Computed values

trigonal HfSn2SSe5 (P3m1) by PET-OMat-S+D3(BJ) (machine-learned potential) → lowest optical-branch frequency at the BZ center (negative for an imaginary mode) 17.38 cm^-1
C6H12Cl2HgN4Se3 (P-1) by r2SCAN+rVV10 → electron effective mass 1.36 m0
trigonal CaRhO6Br (P312) by hybrid DFT (HSE06) → Θ_D (elastic) 509.4 K
orthorhombic Ag5Al4 (Immm), +2.4% biaxial strain parallel to (010), zero out-of-plane strain by rMS-RPBEl → average DOS within approximately ±0.2 eV of the Fermi level 0.371 states/eV per atom